First-principles data

Crystal, Symmetry, Functional, Result
CaCo4P2, P42/mnm, r2SCAN meta-GGA, magnitude of C_Q(Co) 24.2 MHz; maximum cobalt nuclear quadrupole resonance (NQR) frequency 4.75 MHz; EFG V_zz (P) 1.58 ×10²¹ V/m²; quadrupole asymmetry parameter for phosphorus 0.85
Hf3Si, Pm-3m, r2SCAN meta-GGA, mean atomic volume 19.2 A^3/atom